First-principles data

Within PBEsol, wurtzite Al0.75Sc0.25N containing 4.17 at.% lanthanum relative to total cations (stress-free, one quasi-random Al34Sc12La2N48 cell) is found to have a clamped static relative permittivity perpendicular to the c axis of 10.54 and a static k value along c at fixed strain of 13.87.

Within r2SCAN, wurtzite AlN with Ca on 4.17% of the cation sites and Si on 4.17% of the cation sites (stress-free, one quasi-random Al44Ca2Si2N48 cell) is found to have a clamped static relative permittivity perpendicular to the c axis of 8.03 and a static k value along c at fixed strain of 9.48.